Task: estimate the r²SCAN+U result for ErFe3(BO3)4 [R32] (remark: 4f levels left out; 4f moments left out).
Answer: slope of Eg versus pressure 14.5 meV/GPa, calculated bandgap volume deformation potential αV -2.56 eV, calculated logarithmic volume derivative of the minimum direct bandgap -2.58 eV, d ln μ/d ln V of the magnetic moment μ 0.03 and bulk modulus (K) 176 GPa

Q: What does r2SCAN meta-GGA give for K₂NiP₂ [No. 63]?
A: The slope of Eg versus pressure is -56.4 meV/GPa, the calculated bandgap volume deformation potential αV is 1.51 eV, the calculated logarithmic volume derivative of the minimum direct bandgap is 0.50 eV and the bulk modulus (K) is 26.7 GPa.

Task: estimate the r²SCAN+rVV10 result for AuN2Te [P-1].
Answer: slope of Eg versus pressure 25.7 meV/GPa, calculated bandgap volume deformation potential αV -0.22 eV, calculated logarithmic volume derivative of the minimum direct bandgap -0.30 eV and bulk modulus (K) 8.8 GPa

Task: estimate the r²SCAN+rVV10 result for PtC₄O₂N₂H₁₀Cl₂ [No. 2].
Answer: slope of Eg versus pressure -131 meV/GPa, calculated bandgap volume deformation potential αV 1.87 eV, calculated logarithmic volume derivative of the minimum direct bandgap 1.83 eV and bulk modulus (K) 14.2 GPa

Q: What does r2SCAN meta-GGA give for KLiRuF₆ [No. 149]?
A: The slope of Eg versus pressure is -8.4 meV/GPa, the calculated bandgap volume deformation potential αV is 0.25 eV, the calculated logarithmic volume derivative of the minimum direct bandgap is 0.25 eV, the d ln μ/d ln V of the magnetic moment μ is 0.01 and the bulk modulus (K) is 30.0 GPa.

Q: What does r2SCAN meta-GGA give for K₂SbCl₃F₂ [No. 19]?
A: The slope of Eg versus pressure is -0.2 meV/GPa, the calculated bandgap volume deformation potential αV is 0.00 eV, the calculated logarithmic volume derivative of the minimum direct bandgap is -0.05 eV and the bulk modulus (K) is 16.9 GPa.

Task: estimate the r²SCAN+U+rVV10 result for titanium trichloride [No. 15].
Answer: slope of Eg versus pressure -94.1 meV/GPa, calculated bandgap volume deformation potential αV 1.60 eV, calculated logarithmic volume derivative of the minimum direct bandgap 1.70 eV, d ln μ/d ln V of the magnetic moment μ 0.06 and bulk modulus (K) 17.0 GPa

Task: estimate the r²SCAN+U result for Ba₃CoSb₂O₉ [No. 194].
Answer: slope of Eg versus pressure 8.9 meV/GPa, calculated bandgap volume deformation potential αV -1.02 eV, calculated logarithmic volume derivative of the minimum direct bandgap -0.99 eV, d ln μ/d ln V of the magnetic moment μ 0.02 and bulk modulus (K) 114 GPa

Q: What does r²SCAN+U give for trirutile-type lithium hexafluoromolybdate(IV)?
A: The slope of Eg versus pressure is -7.8 meV/GPa, the calculated bandgap volume deformation potential αV is 0.44 eV, the calculated logarithmic volume derivative of the minimum direct bandgap is -0.07 eV, the d ln μ/d ln V of the magnetic moment μ is 0.02 and the bulk modulus (K) is 56.8 GPa.

Q: What does r2SCAN meta-GGA give for CaZrTeO₆ [No. 149]?
A: The slope of Eg versus pressure is 22.0 meV/GPa, the calculated bandgap volume deformation potential αV is -2.00 eV, the calculated logarithmic volume derivative of the minimum direct bandgap is -1.23 eV and the bulk modulus (K) is 90.6 GPa.

Q: What does r2SCAN meta-GGA give for GaAl(BO₃)₂ [No. 148]?
A: The slope of Eg versus pressure is 58.7 meV/GPa, the calculated bandgap volume deformation potential αV is -12.6 eV, the calculated logarithmic volume derivative of the minimum direct bandgap is -13.0 eV and the bulk modulus (K) is 215 GPa.

Q: What does r2SCAN meta-GGA give for Cs2Al2As2O7 [Imm2]?
A: The slope of Eg versus pressure is 4.5 meV/GPa, the calculated bandgap volume deformation potential αV is -0.22 eV, the calculated logarithmic volume derivative of the minimum direct bandgap is -0.22 eV and the bulk modulus (K) is 49.0 GPa.